DFT results

HfZr5In6 (#71), (001) surface plane, 19.8 Å film by GGA-PBEsol → γ_surf 1.38 J m-2
Zr4CuAs (P4/mcc), (101) surface, 8.3 Å film by MACE-MPA-0 (machine-learned potential) → γ_surf 1.52 J m-2
Ir6Zn5Ge (Cmmm), (010) surface, 6.4 Å film by HSE (remark: doubtful: it includes the strain energy of another functional's geometry) → γ_surf 2.00 J m-2
Heusler MgNi2In (#225), (110) surface plane, 4.3 Å film by GGA-PBEsol → γ_surf 1.20 J m-2